First-principles data

Calculations on ordered Cd₀.₅Zn₀.₅S₀.₈₇₅Se₀.₁₂₅ (P3m1, trigonal) with HSE06 yield a theoretical smallest valence-to-conduction band gap at the same k-point of 1.772 eV.